DFT results

With r2SCAN with HSE06 band edges, we obtain for W on Ta's site in LiTa3O8 (C2/c) (site 4e at 0 0.67 0.25, in the growth that favours it most) a formation energy with Fermi level in mid gap of -0.61 eV.